DFT results

formula	symmetry	method	result
Na3O6RuSr2	C2/m, #12	DFT-r2SCAN	net magnetization 0.00 μB per atom
Co2La6Sb	Immm, #71	DFT-r2SCAN	V/N 29.5 Å^3/atom
C14 GdRu2	-	DFT-r2SCAN	bare plasma frequency ωpl 3.80 eV; rms Fermi velocity ⟨v_F²⟩^(1/2) 3.23 ×10⁵ m/s; ρλ 11.7 ×10⁻¹⁶ Ω m²; ħω_p,min 3.71 eV; highest plasma frequency ωp in any direction 3.85 eV; best-axis ρλ 11.6 ×10⁻¹⁶ Ω m²
CaInSn2Te4	P2/m, #10	r2SCAN+rVV10	C11 68.9 GPa; C12 27.1 GPa; C13 36.9 GPa; C22 70.6 GPa; C23 36.6 GPa; C33 65.3 GPa
SrCo4In2Ge4	I-42m	r2SCAN shifted to the HSE06 gap	long-wavelength index of refraction 5.48; ε∞ 30.0; refractive index n (λ = 589 nm) 4.49; optical birefringence (λ → ∞) 0.424; Δn at 589 nm 0.288; direct optical absorption onset E_onset at 1 μm⁻¹ 0.67 eV
MgCd3Te4	P-43m	r2SCAN+rVV10	ΔHf -0.64 eV per atom
AlO3V	P1, #1	r2SCAN+U	ΔHf -2.87 eV per atom
K2PaNpS4	P2/m	r2SCAN+rVV10	maximum spin moment within an atomic sphere 3.73 μ_B
Ir3La2PtSi4	P-4m2, #115	DFT-r2SCAN	La 5d orbital occupancy per atom 2.3; centroid of the occupied La 5d PDOS (EF = 0) -3.03 eV; La 4f orbital occupancy per atom 0.2; centroid of the occupied La 4f PDOS (EF = 0) -2.20 eV; Ir 5d orbital occupancy per atom 8.1; centroid of the occupied Ir 5d PDOS (EF = 0) -3.26 eV
Na2O4Os	P-62m, #189	DFT-r2SCAN	electron DOS mass mde 13 m0; effective density of states in the conduction band at 300 K 1.2e+21 cm^-3; splitting between the lowest and second-lowest conduction bands 0.00 eV; valence-band hole effective mass 1.5 m0; valence band DOS mass 10 m0; effective DOS Nv (T = 300 K) 8.3e+20 cm^-3
Ba2I2Te	P-3m1, #164	DFT-HSE06	theoretical band gap 3.32 eV
Ca2LiNSe	P4/mmm, #123	r2SCAN shifted to the HSE06 gap	theoretical absorption onset relative to the band gap 0.08 eV; direct optical absorption onset E_onset at 10 μm⁻¹ 3.52 eV; optical absorption coefficient for vertical transitions at a wavelength of 589 nm 1.6 per μm; limiting efficiency of a 0.5-micrometre-thick solar cell based on the direct absorption spectrum 21.0 %
O6PSrV	P21/c, #14	DFT-r2SCAN	r2SCAN gap without SOC 2.78 eV
RaPtCm2O5	P4/mbm	DFT-r2SCAN	total magnetic moment 0.00 μB per formula unit
RuScY2	Imm2, #44	DFT-r2SCAN	bulk resistivity times mean free path along the axis where the product is largest 25.5 ×10⁻¹⁶ Ω m²
Pd8Y	I4/mmm, #139	DFT-r2SCAN	V/N 15.9 Å^3/atom
Nb3Zn	Pm-3m, #221	DFT-r2SCAN	wavelength of the reflectance dip 660 nm; dip reflectivity R_dip 55 %
YNiPdSn	F-43m	DFT-r2SCAN	mean net atomic charge of Y from Bader analysis 1.65 e; mean net atomic charge of Ni from Bader analysis -0.59 e; mean net atomic charge of Pd from Bader analysis -0.94 e; mean net atomic charge of Sn from Bader analysis -0.12 e
N2Sb3Sr9	P-3m1, #164	r2SCAN+rVV10	EFG tensor eigenvalue Vzz for N 0.10 ×10²¹ V/m²; EFG asymmetry (N) 0.00; abs(CQ) for N 0.048 MHz; frequency of the uppermost N NQR line 0.036 MHz
Co3Fe5	P4/mmm, #123	DFT-r2SCAN	hyperbolic spectral bandwidth Δ(ħω) 0.00 eV; interband ε2 averaged over 800–2500 nm 26
GaPO4·H2O	C2/c, #15	DFT-r2SCAN	theoretical band gap 5.15 eV
NiP4	C2/m	DFT-r2SCAN	B0 110 GPa
Mn5Ru3	Pmmm, #47	DFT-r2SCAN	nearest-neighbour bond length d(Mn–Ru) 2.59 Å; nearest-neighbour spacing d(Mn–Mn) 2.61 Å
KLiP2Si	C2/m, #12	DFT-r2SCAN	ΔHf -0.57 eV per atom
B5Ir3Ta2	Imm2, #44	DFT-r2SCAN	interband part of Im ε(ω) at a photon energy of 0.5 eV 43; interband part of Im ε(ω) at a photon energy of 0.75 eV 33; interband part of Im ε(ω) at a photon energy of 1 eV 30; interband part of Im ε(ω) at a photon energy of 1.25 eV 30; interband part of Im ε(ω) at a photon energy of 1.5 eV 24; interband part of Im ε(ω) at a photon energy of 2 eV 24
EuO16Pt2S4	C2/m, #12	DFT-r2SCAN	DOS at the Fermi level (SOC included) 0.44 per eV per atom
Al3C4U2	P63/mmc, #194	DFT-r2SCAN	U 6d partial density of states at the Fermi level per eV per U atom 0.32; U 5f partial density of states at the Fermi level per eV per U atom 2.77; Al 3p partial density of states at the Fermi level per eV per Al atom 0.019; C 2p partial density of states at the Fermi level per eV per C atom 0.051
TaNb2Zn	P4/mmm	DFT-r2SCAN	hyperbolic spectral bandwidth Δ(ħω) 0.00 eV; interband ε2 averaged over 800–2500 nm 47
CrCuF5	C2/c, #15	r2SCAN+U	pressure coefficient of the band gap dE_g/dP 33.4 meV/GPa; theoretical slope of Eg versus the natural logarithm of volume -2.51 eV; theoretical rate of change of the minimum vertical gap with the natural logarithm of volume -2.51 eV; fractional change in magnetic moment per fractional change in volume 0.03; bulk modulus under hydrostatic loading 75.1 GPa
CaMgPd4Sn2	R-3m	DFT-r2SCAN	G-modulus 33.2 GPa; E 87.1 GPa; Poisson ratio (ν) 0.31; density ρ 8.23 g/cm^3; bulk modulus under hydrostatic loading 61.0 GPa; universal anisotropic index 2.0
BiCu2Y5	I4/mcm, #140	DFT-r2SCAN	interband part of Im ε(ω) at a photon energy of 0.5 eV 60; interband part of Im ε(ω) at a photon energy of 0.75 eV 46; interband part of Im ε(ω) at a photon energy of 1 eV 37; interband part of Im ε(ω) at a photon energy of 1.25 eV 25; interband part of Im ε(ω) at a photon energy of 1.5 eV 20; interband part of Im ε(ω) at a photon energy of 2 eV 12
GaMg3Pd4	I4/mmm, #139	DFT-r2SCAN	ΔHf -0.72 eV per atom